Computed values

r2SCAN gives Ba5Pd6Ge6 in #229 a mean Ba Bader volume of 26.7 Å³, a mean Pd Bader volume of 22.0 Å³ and a mean Ge Bader volume of 24.4 Å³. r2SCAN gives Ca4Pd2PtAg in #166 a mean Ca Bader volume of 13.6 Å³, a mean Pd Bader volume of 30.2 Å³, a mean Pt Bader volume of 32.9 Å³ and a mean Ag Bader volume of 29.4 Å³. r2SCAN+rVV10 predicts that SiS2 in C2 has a mean Si Bader volume of 5.9 Å³ and a mean S Bader volume of 32.4 Å³. r2SCAN predicts that NbNiSn in P63/mmc has a mean Nb Bader volume of 15.3 Å³, a mean Ni Bader volume of 14.2 Å³ and a mean Sn Bader volume of 19.4 Å³. r2SCAN gives Sr2CuAu3Ge4 in #115 a mean Sr Bader volume of 18.6 Å³, a mean Cu Bader volume of 16.3 Å³, a mean Au Bader volume of 25.5 Å³ and a mean Ge Bader volume of 19.6 Å³. r2SCAN gives Cs3Pb2F7 in #139 a mean Cs Bader volume of 37.8 Å³, a mean Pb Bader volume of 20.7 Å³ and a mean F Bader volume of 18.1 Å³. r2SCAN gives Ag7BiSe6 in #146 a mean Ag Bader volume of 20.2 Å³, a mean Bi Bader volume of 22.9 Å³ and a mean Se Bader volume of 27.8 Å³. r2SCAN gives Ba7Pd2Ag2 in #44 a mean Ba Bader volume of 36.5 Å³, a mean Pd Bader volume of 45.1 Å³ and a mean Ag Bader volume of 47.0 Å³. r2SCAN predicts that LiHf(CO3)(PO4) in Pmn21 has a mean Li Bader volume of 3.7 Å³, a mean Hf Bader volume of 10.2 Å³, a mean C Bader volume of 3.4 Å³, a mean P Bader volume of 2.7 Å³ and a mean O Bader volume of 17.9 Å³. r2SCAN predicts that Ba4CaAl5Sn in P-6m2 has a mean Ba Bader volume of 29.8 Å³, a mean Ca Bader volume of 18.4 Å³, a mean Al Bader volume of 27.7 Å³ and a mean Sn Bader volume of 62.5 Å³. r2SCAN+U gives CuMnAu2O6 in #15 a mean Cu Bader volume of 9.8 Å³, a mean Mn Bader volume of 7.2 Å³, a mean Au Bader volume of 15.9 Å³ and a mean O Bader volume of 11.1 Å³. r2SCAN gives TeSeO4 in #9 a mean Te Bader volume of 16.4 Å³, a mean Se Bader volume of 16.1 Å³ and a mean O Bader volume of 15.5 Å³. r2SCAN gives Zr5Co in #8 a mean Zr Bader volume of 21.2 Å³ and a mean Co Bader volume of 20.7 Å³. r2SCAN+rVV10 gives C13H13N3O3 in #2 a mean C Bader volume of 9.5 Å³, a mean H Bader volume of 6.3 Å³, a mean O Bader volume of 15.7 Å³ and a mean N Bader volume of 11.1 Å³. r2SCAN+rVV10 predicts that C15H14FeO4 in #9 has a mean Fe Bader volume of 10.3 Å³, a mean H Bader volume of 6.4 Å³, a mean C Bader volume of 9.1 Å³ and a mean O Bader volume of 15.9 Å³. r2SCAN predicts that CaMg11Zn in #12 has a mean Ca Bader volume of 17.6 Å³, a mean Mg Bader volume of 16.8 Å³ and a mean Zn Bader volume of 61.3 Å³.